First-principles data

r2SCAN on HSE06 geometries gives substitutional Be on the Si site adjacent to substitutional Ga on the Si site in 4H-carborundum (4H polytype, charge 0, spin 1/2, on the hexagonal site of Si and the hexagonal site of Si, about C1 symmetry, nucleus: Si with 4 C at 1.85 to 1.91 Å, 1.87 Å from the atom with the most spin) (remark: not fully relaxed; probably depends on the cell's size; the isotropic part lacks core polarization) a ²⁹Si isotropic hyperfine coupling constant of 14.7 MHz and a b(²⁹Si) (A∥ = a + 2b) of -0.72 MHz. r2SCAN on HSE06 geometries gives Au on Si's site next to interstitial Cr in diamond cubic Si (Fd-3m) (charge 0, spin 3/2, about C3v symmetry, nucleus: Si with 4 Si at 2.32 to 2.42 Å and 1 Cr at 2.51 Å, 2.51 Å from the atom with the most spin, mean of 3 alike) (remark: may be spin-contaminated; sensitive to the k-mesh; the isotropic part lacks core polarization) a ²⁹Si isotropic hyperfine coupling constant of 9.35 MHz and a b(²⁹Si) (A∥ = a + 2b) of 1.57 MHz.